DFT results

VPt9Sn2 (P4/mmm)
functional: r²SCAN
net magnetization: 0.1 μB/atom

Na2Mn2Br7 (C2/m)
functional: r²SCAN+U+rVV10
net magnetization: 0.8 μB/atom

Ti2Co2Sn (R-3m)
functional: r²SCAN
net magnetization: 0.2 μB/atom

V2MoTe2Se4 (P3m1)
functional: r²SCAN+rVV10
net magnetization: 0.0 μB/atom

CdNpBr6 (C2/m)
functional: r²SCAN+rVV10
net magnetization: 0.0 μB/atom

Tl3NiMn2Cl9 (P-3m1)
functional: r²SCAN+U
net magnetization: 0.0 μB/atom

BaAg4Cu3F12 (Im-3)
functional: r²SCAN
net magnetization: 0.1 μB/atom

Hf2ZrFe9 (R-3m)
functional: r²SCAN
net magnetization: 1.5 μB/atom

MnPd2Cu (Fm-3m)
functional: r²SCAN
net magnetization: 1.2 μB/atom

NaBaVF6 (P312)
functional: r²SCAN+U
net magnetization: 0.2 μB/atom

Na3CoMn3S8 (R-3m)
functional: r²SCAN
net magnetization: 0.2 μB/atom

CrZr3Te8 (R-3m)
functional: r²SCAN+rVV10
net magnetization: 0.0 μB/atom